First-principles data

the product complex of the gas-phase protolysis Mo(N(CH3)2)4 + N2H4 → Mo(N(CH3)2)3(NH2NH) + HN(CH3)2 (singlet state) was studied in ωB97X-D3(BJ), where its interatomic distance R(Mo-N) for the bond cleaved during the reaction equals 2.44 Å, its Mayer bond order of the Mo–N bond broken in the reaction equals 0.26, its interatomic distance R(H-N) for the bond cleaved during the reaction equals 2.37 Å, its Mayer bond order of the H–N bond broken in the reaction equals 0.00, its molybdenum–nitrogen distance for the bond that the reaction forms equals 1.96 Å and its MBO(Mo–N) for the bond formed during the reaction equals 1.04.